Calculated properties

compound	system	method	remark	result
O2 adsorbed on InP(100)-(2×2), ending in P dimers with one H each	molecularly adsorbed at 0.72 per nm²	HSE06-D3//r2SCAN+rVV10	not checked against measurements; a bond of the surface opens	adsorption energy (negative if bound) -1.14 eV
WCl6 adsorbate on tetragonal WSi2(112) (Si termination) precovered with CH3 at 4.8 nm⁻²	cell cross-section 1.24 nm^2	RPBE//rev-vdW-DF2	the same calculation in rev-vdW-DF2 missed its lab check on clean surfaces; includes a transfer of charge that depends on the cell, and is probably overstated	adsorption energy (negative if bound) 0.12 eV
H2 on clean monoclinic HfO2(001)	molecularly adsorbed at 0.95 per nm²	r2SCAN+rVV10	the surface is metastable, as it has a lower form	adsorption energy (negative if bound) -0.27 eV
SiH2Cl2 on acac-precovered (3.4 nm⁻²) Si-terminated CoSi2(111)	1.49 nm² cell, acac: acetylacetonate	optB88-vdW//rev-vdW-DF2	the same calculation in rev-vdW-DF2 missed its lab check on clean surfaces; the surface itself rearranges; the layer rearranges into a lower form than its reference; an adsorbed state may be short-lived; the layer has a lower arrangement that the search missed	adsorption energy (negative if bound) -0.35 eV
Ru(EtCp)2 adsorbed on fluorinated anatase TiO2(101), with 5.2 terminal F and 5.2 bridging F per nm²	molecularly adsorbed at 0.86 per nm²	RPBE-D3//r2SCAN+rVV10	not checked against measurements; its spin isn't that in which it was relaxed; the gap nearly closes, so it's sensitive to the cell and method	adsorption energy (negative if bound) -1.21 eV
MoO2Cl2 on GaAs(100)-(2×2) whose outermost layer consists of As-S pairs	molecularly adsorbed at 0.78 per nm²	rev-vdW-DF2//r2SCAN+rVV10	not checked against measurements	adsorption energy (negative if bound) -0.66 eV
chd adsorbed on Ir(111) precovered with 1.9 (MeCp) per nm²	1.61 nm² cell, chd: 1,3-cyclohexadiene	RPBE//rev-vdW-DF2	the same calculation in rev-vdW-DF2 missed its lab check on clean surfaces	adsorption energy (negative if bound) -0.10 eV
SiH2Cl2 on cubic (zinc-blende) ZnS(110) precovered with one H2S per top Zn site, of which one third is dissociated as SH + H	molecularly adsorbed at 0.82 per nm²	HSE06-D3//r2SCAN+rVV10	not checked against measurements	adsorption energy (negative if bound) -0.53 eV
MoO2Cl2 adsorbed on GaN(10-10), with one F on each top Ga and one H on each top N	coverage 1.01 per nm², intact	rev-vdW-DF2//r2SCAN+rVV10	not checked against measurements; at best metastable, as a reacted form is lower in r2SCAN+rVV10	adsorption energy (negative if bound) -0.77 eV
W(NtBu)2(NMe2)2 adsorbed on bare In0.5Ga0.5As(110)	coverage 0.51 per nm², intact	rev-vdW-DF2//r2SCAN+rVV10	the same calculation in r2SCAN+rVV10 missed its lab check; the alloy is an ordered stand-in	adsorption energy (negative if bound) -1.12 eV
WCl5 adsorbed on bare TiN(111), ending in Ti	coverage 1.08 per nm², intact	r2SCAN+rVV10	this method missed its lab check; the program warned about an electronic state; may include a change of the slab's magnetic state; the slab's magnetism is unchecked; the slab's magnetism is probably much exaggerated; at best metastable, as a reacted form is lower in r2SCAN+rVV10	adsorption energy (negative if bound) -8.08 eV
Ru(Me-amd)2(CO)2 adsorbed on Ru(0001) precovered with 15.7 Zn per nm²	1.59 nm² cell, Me-amd: N,N'-dimethylacetamidinate	rev-vdW-DF2	this method missed its lab check on clean surfaces	adsorption energy (negative if bound) -0.59 eV
MoF6 adsorbed on Mo(321) precovered with 10.8 NH per nm²	1.11 nm² cell	rev-vdW-DF2	this method missed its lab check on clean surfaces	adsorption energy (negative if bound) -2.52 eV
H2 adsorbed on Al-terminated γ-TiAl(110) precovered with 4.4 N(CH3)2 per nm²	cell cross-section 1.37 nm^2	RPBE//rev-vdW-DF2	the same calculation in rev-vdW-DF2 missed its lab check on clean surfaces	adsorption energy (negative if bound) 0.12 eV; change in adsorption energy from the clean surface (positive if weaker) 0.12 eV
AlCl3(ads) on (Al,Sc)-terminated Al3Sc(111) (Sc precoverage = 10.3 atoms/nm²)	cell cross-section 1.16 nm^2	optB88-vdW//rev-vdW-DF2	the same calculation in rev-vdW-DF2 missed its lab check on clean surfaces; the program warned about an electronic state; an adsorbed state may be short-lived; it may split as it lands	adsorption energy (negative if bound) -4.24 eV; change in adsorption energy from the clean surface (positive if weaker) -2.40 eV
SiH3(NMe2) adsorbed on Ge(111), with one Cl on each top Ge atom	molecularly adsorbed at 0.80 per nm²	HSE06-D3//r2SCAN+rVV10	not checked against measurements	adsorption energy (negative if bound) -0.38 eV
Si2Cl6 adsorbed on Si-terminated PtSi(011) (axes b < a < c) precovered with 5.7 Cl per nm²	1.58 nm² cell	RPBE//rev-vdW-DF2	the same calculation in rev-vdW-DF2 missed its lab check on clean surfaces; the surface itself rearranges	adsorption energy (negative if bound) 0.19 eV; change in adsorption energy from the clean surface (positive if weaker) -0.16 eV
Cu(Me-amd) adsorbed on Al-terminated θ-CuAl2(001) precovered with 6.8 CH3 per nm²	1.46 nm² cell, Me-amd: N,N'-dimethylacetamidinate	RPBE//rev-vdW-DF2	the same calculation in rev-vdW-DF2 missed its lab check on clean surfaces; the surface itself rearranges; the layer rearranges into a higher form than its reference, and a lower one may exist	adsorption energy (negative if bound) -1.46 eV
TaCl5 on hydroxylated wurtzite-phase ZnO(0001) carrying 5.6 μ-OH groups per nm²	molecularly adsorbed at 0.92 per nm²	HSE06-D3//r2SCAN+rVV10	not checked against measurements; the slab has an unscreened polarization field; at best metastable, as a reacted form is lower in r2SCAN+rVV10; a bond of the surface opens	adsorption energy (negative if bound) -4.49 eV
Hf(NEtMe)4 adsorbed on Si0.5Ge0.5(100), with OH on each dimer's Si and H on its Ge, on alternate sides of the row	molecularly adsorbed at 0.41 per nm²	HSE06-D3//r2SCAN+rVV10	not checked against measurements; one random arrangement of the alloy; at best metastable, as a reacted form is lower in r2SCAN+rVV10	adsorption energy (negative if bound) -1.08 eV
SiF3CH3 adsorbed on Si-terminated Mo5Si3(110)	-	RPBE//rev-vdW-DF2	the same calculation in rev-vdW-DF2 missed its lab check	adsorption energy (negative if bound) 0.11 eV; formation energy (against CH4(g), SiH4(g), HF(g) and H2(g)) -3.26 eV
adsorbed CH2CCHCCH on Al-terminated NiAl(100)	-	optB88-vdW//rev-vdW-DF2	the same calculation in rev-vdW-DF2 missed its lab check	adsorption energy (negative if bound) -4.56 eV; formation energy (against CH4(g) and H2(g)) 4.68 eV
MeSH adsorbed on bare monoclinic ZrO2(-111)	molecularly adsorbed at 0.75 per nm²	r2SCAN+rVV10	not checked against measurements; at best metastable, as a reacted form is lower in r2SCAN+rVV10	adsorption energy (negative if bound) -1.05 eV
EtOH adsorbed on α-cristobalite SiO2(101) with 4.9 Cl per nm²	molecularly adsorbed at 0.61 per nm²	HSE06-D3//r2SCAN+rVV10	not checked against measurements	adsorption energy (negative if bound) -0.40 eV
SiMe3(NHSiMe3) adsorbed on hydroxylated hexagonal La2O3(0001), with 10.0 OH per nm²	molecularly adsorbed at 0.83 per nm²	rev-vdW-DF2//r2SCAN+rVV10	not checked against measurements; one of several forms of this termination; the surface is metastable, as it has a lower form; a bond of the surface opens	adsorption energy (negative if bound) -0.87 eV
AlH3(N(CH3)3) adsorbed at the mixed Al–Co termination of CoAl(110) in the presence of 6.6 pre-adsorbed CO per nm²	cell cross-section 0.91 nm^2	r2SCAN+rVV10//rev-vdW-DF2	the same calculation in rev-vdW-DF2 missed its lab check on clean surfaces; the slab's lower magnetic state isn't used	adsorption energy (negative if bound) -3.55 eV
atomic iodine adsorbed on the Si-terminated (110) surface of Mo3Si with 17.7 preadsorbed molybdenum atoms per nm²	cell cross-section 1.35 nm^2	rev-vdW-DF2	this method missed its lab check on clean surfaces	adsorption energy (negative if bound) -4.34 eV; change in adsorption energy from the clean surface (positive if weaker) -1.78 eV
SiH3CH3 adsorbed on a NiSi(111) surface terminated by nickel and silicon and already carrying 1.9 cyclopentadienyl ligands per square nanometer	cell cross-section 1.54 nm^2	r2SCAN+rVV10//rev-vdW-DF2	the same calculation in rev-vdW-DF2 missed its lab check on clean surfaces; an adsorbed state may be short-lived	adsorption energy (negative if bound) -0.34 eV
SiCl4 on Co/Si-terminated CoSi(100) with 3.2 Me-amd nm⁻² preadsorbed	1.56 nm² cell, Me-amd: N,N'-dimethylacetamidinate	RPBE//rev-vdW-DF2	the same calculation in rev-vdW-DF2 missed its lab check on clean surfaces; the layer has a lower arrangement that the search missed	adsorption energy (negative if bound) -0.02 eV
NiCl2 on N(CH3)2-precovered (3.8 nm⁻²) Ni-terminated δ-Ni2Si(100), b<a<c	cell cross-section 1.05 nm^2	rev-vdW-DF2	this method missed its lab check on clean surfaces; the surface itself rearranges; the layer rearranges into a higher form than its reference, and a lower one may exist	adsorption energy (negative if bound) -3.13 eV; change in adsorption energy from the clean surface (positive if weaker) 0.76 eV
Al(CH3)2Cl on Al-terminated RuAl(100) with 14.9 preadsorbed Al atoms per nm²	cell cross-section 1.07 nm^2	optB88-vdW//rev-vdW-DF2	the same calculation in rev-vdW-DF2 missed its lab check on clean surfaces; the layer is metastable	adsorption energy (negative if bound) -1.26 eV; change in adsorption energy from the clean surface (positive if weaker) 0.53 eV
SiH3Cl adsorbed on Si-terminated IrSi(011) (axes b < a < c) precovered with 8.9 Cl per nm²	cell cross-section 1.57 nm^2	rev-vdW-DF2	this method missed its lab check on clean surfaces	adsorption energy (negative if bound) -0.26 eV